Simulation summary

Formula	Symmetry	Theory	Shear modulus μ [GPa]	Young's modulus (Y) [GPa]	Poisson's ratio σ	Mass density [g/cc]	Bulk modulus B [GPa]	Universal elastic anisotropy index
B3MoNiW2	Cmcm, No. 63	r²SCAN	213	529	0.24	12.8	342	0.11